Computed values

[SevenNet-l3i5 (machine-learned potential)] Sr4Cu4Sb3As (space group I4mm): transverse speed of sound in a polycrystal = 1.695 km/s, elastic Debye temperature = 191.2 K